Compound	Space group	Case	Functional	Remark	Result
Zr2SeS3	C2/m, No. 12	self-trapped hole (STH)	r2SCAN+rVV10	no self-trapped carrier was found	trapping energy 0.00 eV
CaPb3Br8	R-3m	-	r2SCAN+rVV10	-	calculated band gap 3.24 eV
C6H6Cl2KNO3S	P2_1/c, No. 14	-	r2SCAN+rVV10	-	N–Cl nearest-neighbor distance 1.76 Å; K–O nearest-neighbor distance 2.66 Å
C	-	vanadium interstitial migration, diamond-cubic, q = 0, unpaired electrons: 1	hybrid DFT (HSE06)	-	migration energy barrier for 3D percolation 1.85 eV
NaHoGeO4	Pnma	(110) surface, ending in 2 O over GeO2, from the bulk band edges	DFT (r2SCAN)	4f levels left out	E_vac − E_CBM 2.49 eV
Zn3TeSe2	Cc, No. 9	point defect V_Zn, site 4a at 0.02 0.24 0.5	r2SCAN+rVV10 with HSE06 band edges	-	charge-state transition level (2+/0) referenced to the VBM 0.06 eV; charge-state transition level (2+/0) under the CBM 2.21 eV; charge-state transition level (0/2−) referenced to the VBM 0.44 eV; charge-state transition level (0/2−) under the CBM 1.83 eV
Mg2VN3	C2/c, No. 15	(111)-oriented surface, outermost layer N, subsurface Mg2VN2, from the bulk band edges	DFT (r2SCAN)	-	E_vac − E_CBM 3.17 eV
PbTi2O6	C2/m, No. 12	point defect Sb_Pb	hybrid DFT (HSE06)	-	charge-state transition level (+/−) referenced to the VBM 1.86 eV; charge-state transition level (+/−) under the CBM 0.37 eV
scheelite-type YVO4	-	point defect Y_i, in the growth that favours it most	r2SCAN with HSE06 band edges	further charges may be stable	defect formation energy E^f for a mid-gap Fermi level 2.56 eV
ZnMoO4	P2/c, No. 13	-	DFT (r2SCAN)	-	Mo–O nearest-neighbor distance 1.78 Å; Zn–O nearest-neighbor distance 2.01 Å
BaRh2Si2	P2_1/c, No. 14	(110)-oriented surface, outermost layer Ba, subsurface BaSi	DFT (r2SCAN)	-	specific surface energy 1.02 J/m2
TiCuSn	P6_3mc, No. 186	-	DFT (r2SCAN)	-	magnetization M 0.00 μB per atom